La3Pt3P2, (001) slab, roughly 8 angstroms thick, using the ordered phase's crystallographic axes, outermost platinum atoms replaced by gold by r2SCAN => average DOS within approximately ±0.2 eV of the Fermi level 0.475 states/eV per atom
Ni2B in Fm-3m by r2SCAN => calculated band gap Eg 0.00 eV; vs experimental value: Ni2B (I4/mcm): band gap = 0 eV (metallic, no gap)
HfVS2Se2 in Cm, sheet, 1 layer by rVV10 => average DOS within approximately ±0.2 eV of the Fermi level 0.424 states/eV per atom, near-EF spin polarization 80.29 %, maximum local spin moment 1.168 μB
Sc5Pd4Zn in P4/mmm, (101) surface, 9.6 Å film by BEEF-vdW => work function φ 3.88 eV